| Crystal | Space group | Case | Theory | Calculated lowest direct bandgap [eV] |
|---|---|---|---|---|
| CdHOBr | P63mc | +4.5% biaxial strain in the (0001) plane, other dimensions held | DFT-HSE06 | 2.869 |